Simulation summary

formula & space group & method & spectral width of the hyperbolic regime [eV] & mean interband ε″ (800–2500 nm) \\
\hline
Pd$_{7}$As$_{2}$Te & I4/mmm & DFT-r2SCAN & 0.03 & 45 \\
NaYCu2P2 & P-3m1 & DFT-r2SCAN & 0.25 & 1.5 \\
ScMgIn$_{2}$ & Cmcm & DFT-r2SCAN & 0.00 & 37 \\
Y$_{6}$P$_{3}$TeSe$_{2}$ & C2/m & DFT-r2SCAN & 0.41 & 4.0 \\
AgIn4Bi & C2/m & DFT-r2SCAN & 0.00 & 81 \\
La$_{8}$AsP$_{3}$Te$_{4}$ & R-3m & r2SCAN+rVV10 & 0.11 & 5.5 \\
SrSi & Pnma & DFT-r2SCAN & 0.00 & 9.1 \\
Mg$_{2}$Ag$_{3}$Zn$_{4}$ & C2/m & DFT-r2SCAN & 0.00 & 39 \\